Calculated properties

compound & case & method & shortest Y–C distance [Å] & shortest Y–Cl distance [Å] \\
\hline
gaseous YPhCl2⁻ & doublet, rearranged, anion of: dichloro(phenyl)yttrium & ωB97X-D3(BJ) & 2.385 & 2.513 \\